Simulation summary

one In_N substitutional defect in the outermost atomic plane of the ε-TaN(10-11) surface with N termination, In relaxes off the site by rev-vdW-DF2 (remark: metastable, as the impurity lies lower away from the site) → vertical position of In above the clean surface's outermost atoms 1.31 Å, displacement Δr of In from its nominal lattice site 1.93 Å, closest indium–nitrogen contact distance 2.54 Å, closest indium–tantalum contact distance 3.00 Å, q$_{Bader}$(In) 0.01 e, largest shift in a host atom's position 0.11 Å